DFT results

We ran MACE-MPA-0 (machine-learned potential) on the V3W3Mo (010) surface (P-1) (thickness t = 12.6 Å) and found that its surface energy σ is 3.5 J m⁻².

When the (010) surface of Ge2Bi2Se5 (Cm) (5.7 Å film) is calculated with r2SCAN+rVV10 (remark: doubtful: it includes the strain energy of another functional's geometry), the surface energy σ is 0.2 J m⁻².

When the NbVO5 (100) surface (P4/nmm) (thickness t = 10.2 Å) is calculated with r2SCAN, the surface energy σ is 0.8 J m⁻².

We ran HSE06 on the (100) surface of Au8Sb (I4/mmm) (8.9 Å film) (remark: doubtful: it includes the strain energy of another functional's geometry) and found that its surface energy σ is 0.8 J m⁻².

When the MgSc3Pd2 (110) surface (P4/mmm) (thickness t = 9.5 Å) is calculated with HSE06 (remark: doubtful: it includes the strain energy of another functional's geometry), the surface energy σ is 1.2 J m⁻².

We ran HSE03 on the Mg2HgZn2Se5 (11-20) surface (R3m) (thickness t = 6.2 Å) (remark: doubtful: it includes the strain energy of another functional's geometry) and found that its surface energy σ is 0.4 J m⁻².

When the Pt8Al (100) surface (I4/mmm) (thickness t = 16.5 Å) is calculated with HSE06 (remark: doubtful: it includes the strain energy of another functional's geometry), the surface energy σ is 2.2 J m⁻².

When the (010) surface of SrMgZn2F8 (Cmmm) (7.0 Å film) is calculated with vdW-DF (remark: doubtful: it includes the strain energy of another functional's geometry), the surface energy σ is 0.5 J m⁻².